Calculated properties

| Formula | Symmetry | Case | measured | Functional | Remark | Result |
|---|---|---|---|---|---|---|
| orthorhombic Co1 Ni1 Rh1 V1 | Pmmm, #47 | - | - | MS-PBEl | doubtful | near-Fermi-level density of states (DOS, window half-width ≈ 0.2 eV) 0.439 states/eV per atom; mean magnitude of the group velocity on the Fermi surface 3.613 10⁵ m/s; spin polarisation in the vicinity of the Fermi level -58.63 %; maximum atom-resolved spin moment 1.274 μB |
| Cr4MoN3 | P63/mmc | - | - | HSE06 hybrid DFT | not the ground state; doubtful | maximum atom-resolved spin moment 2.898 μB |
| orthorhombic Al4 As1 B1 Sb4 | Imm2, #44 | - | - | mBJ | - | directional harmonic mean hole mass ⟨1/m_h*⟩⁻¹ 0.352 m0 |
| hexagonal As1 Be1 Na1 | P6₃/mmc, #194 | under biaxial strain of +2% in the (101̄0) plane | - | HSE06 hybrid DFT | - | calculated lowest direct bandgap 1.949 eV |
| rhombohedral Co4 In3 Mn1 | R3̄m, #166 | under biaxial strain of +1% in the (0001) plane | - | PBEsol+DMFT | - | calculated electronic band gap 0.00 eV |
| tetragonal O7 Pb1 Pr2 Sc2 | I4/mmm, #139 | under 2 GPa | - | PET-OMat-S (machine-learned potential) | - | atomic volume 14.2 A^3/atom |
| FeRh4AuGa2 | P4/mmm | - | - | AM05 | - | near-Fermi-level density of states (DOS, window half-width ≈ 0.2 eV) 0.619 states/eV per atom; spin polarisation in the vicinity of the Fermi level -28.55 %; maximum atom-resolved spin moment 3.246 μB |
| Zr12Cu3Ni | I4/mmm | - | - | HSE06 hybrid DFT | - | calculated electronic band gap 0.00 eV |
| Ti2ZrMoS8 | P2/m | - | - | mBEEF | - | net magnetic moment μ 0.16 Bohr magnetons per atom |
| β-InSe | P63/mmc | +1% uniaxial strain along [0001] | - | HSE06+D3 | - | atomic volume 30.5 A^3/atom |
| monoclinic Rh1 Si1 | C2/m, #12 | - | Rh1 Si1 (P213): formation enthalpy = -122.17 kJ/mol | r2SCAN meta-GGA | - | formation enthalpy -0.74 eV/atom |
| trigonal Al1 Ga3 S1 Se3 | P3m1, #156 | - | - | r2SCAN+D3(BJ) | - | atomic volume 23.8 A^3/atom |
| orthorhombic Co2 Fe4 Mn1 Pd1 | Pmmm, #47 | - | - | MACE-MPA-0 (machine-learned potential) | - | lowest zone-centre optic mode frequency (negative when imaginary) 76.33 cm⁻¹ |
| cubic Cu4 Ir1 Mo1 | F4̄3m, #216 | - | - | PET-OMAD-S (machine-learned potential) | - | G_VRH 86.63 GPa; VRH Young's modulus 230.1 GPa; second-order elastic constant C11 350.1 GPa; second-order elastic constant C12 159.4 GPa; second-order elastic constant C44 81.26 GPa; Poisson's ratio (Voigt–Reuss–Hill average) 0.328 |
| orthorhombic Co5 Ga6 | Immm, #71 | uniaxial strain ε = +2% along [100] | - | PET-OMat-S (machine-learned potential) | - | atomic volume 12.9 A^3/atom |
| rhombohedral Cd1 O6 Sc2 Sn1 | R3, #146 | - | - | r2SCAN meta-GGA | - | a 5.434 Å; unit-cell parameter c 14.56 Å; density 5.580 g/cm^3; nearest-neighbor distance averaged over all atoms 2.074 Å; distance from scandium to the closest atom in its first coordination shell 2.057 Å; maximum distance from Sc to its first-shell neighbors 2.213 Å |
| orthorhombic Ag1 Au1 In4 | Amm2, #38 | - | - | HSE06 hybrid DFT | doubtful: it includes the strain energy of another functional's geometry | formation enthalpy -0.07 eV/atom |
| tetragonal Ag1 Bi2 Pd9 | P4/mmm, #123 | under 8 GPa | - | HSE06 hybrid DFT | - | calculated electronic band gap 0.00 eV |
| monoclinic Ba3 Ga4 Si2 | C2/m, #12 | - | - | SevenNet-l3i5 (machine-learned potential) | without LO-TO splitting | maximum zone-center phonon frequency (no LO-TO splitting) 252 cm⁻¹ |
| hexagonal Ni3 W1 | P6₃/mmc, #194 | - | - | PET-OMat-S (machine-learned potential) | - | atomic volume 11.9 A^3/atom |
| orthorhombic Pd3 Ti2 V4 | Fmm2, #42 | +4.5% [010]/[001] shear strain | - | r2SCAN meta-GGA | - | near-Fermi-level density of states (DOS, window half-width ≈ 0.2 eV) 1.263 states/eV per atom; E_strained − E_unstrained 7.399 meV atom⁻¹; shear stress component 3.557 GPa |
| triclinic Ag2 Al2 S1 Te3 | P1, #1 | ordered, space group P1, 50% unlike pairs | - | HSE06 hybrid DFT | - | calculated electronic band gap 2.14 eV |
| tetragonal Ni4 Pd3 Pt1 | I4/mmm, #139 | under biaxial strain of -3% in the (001) plane | - | GGA-PBEsol | - | near-Fermi-level density of states (DOS, window half-width ≈ 0.2 eV) 1.532 states/eV per atom; spin polarisation in the vicinity of the Fermi level -67.16 %; maximum atom-resolved spin moment 0.730 μB; E_strained − E_unstrained 19.10 meV atom⁻¹; direction-averaged in-plane stress σ_ip (positive for tension) -8.646 GPa |
| Hf5TaAg2 | P-4m2 | -2.4% uniaxial strain along [001] | - | r2SCAN meta-GGA | - | a 5.464 Å; unit-cell parameter c 5.272 Å; density 13.60 g/cm^3; nearest-neighbor distance averaged over all atoms 2.754 Å; distance from tantalum to the closest atom in its first coordination shell 2.636 Å; maximum distance from Ta to its first-shell neighbors 3.312 Å |